First-principles data

When PbTiO3 (P4mm) is measured, the electronic permittivity is 7 (300 K). DFT (PBEsol) gives cubic PbTiO3 in Pm-3m (started as Pmmm) a lowest optical phonon at the zone centre (negative if imaginary) of -147.0 cm⁻¹ and a mean electronic relative permittivity of 8.635.